First-principles data

compound & space group & system & theory & result \\
\hline
MgHgTe2 & I-42d, #122 & pressure: 3 GPa & r2SCAN & volumetric change -6.473 % \\
Ni2Ag3 & R-3m, #166 & - & EAM (force field) & compression modulus 120 GPa \\
In3Ir2Ag & P4/mmm, #123 & - & PBEsol & lowest q = 0 optical phonon frequency ν_opt (minus sign if imaginary) 40.92 1/cm \\
Cr2MoSi & Ama2, #40 & - & r2SCAN & crystal density 7.612 g/cc; average nearest-neighbor distance 2.363 Å; length of lattice vector a 4.605 Å; lattice parameter b 6.573 Å; c-axis length 6.574 Å; mean interatomic distance between molybdenum and its 14 nearest neighbouring atoms 2.698 Å \\
Zn4S2SeTe & Pm, #6 & under uniaxial strain of -1.6% in the [100] direction & PET-MAD-S 1.6+D3(BJ) (machine-learned potential) & atomic volume 21.9 A^3/atom \\
MgCdSTe & P3m1, #156 & under uniaxial strain of +1% in the [0001] direction & HSE06 & mean strain normal to the load axis -0.303 % \\
Mg2CdZnSe4 & P-4m2, #115 & (110)-plane biaxial strain: -1% & TASK & theoretical minimum direct energy gap 3.306 eV \\
SrZn2GaSn & Imm2, #44 & - & optB88-vdW & density of states within about 0.2 eV of the Fermi energy 0.278 states/eV per atom \\